First-principles data

[LAK on r2SCAN geometries] low-density non-crystalline InGaZnO4 (mass density 5.53 g/cm³), O atom (neighbours Ga at 1.96 Å (which has 5 O), Zn at 1.96 Å (4 O), In at 2.17 Å (5 O), In at 2.22 Å (5 O); 2.54 Å from the defect) at interstitial H (charge -1; as H on metal; nearest metals In at 1.9 Å, In at 2.0 Å, Zn at 2.2 Å, Ga at 3.2 Å and Zn at 3.3 Å) (remark: such values missed their lab check; a learned potential made the glass; usually not the lowest form at this charge; the sign means little, as η is near 1): C_Q(¹⁷O) = 2.16 MHz, asymmetry parameter η of the electric field gradient tensor = 0.91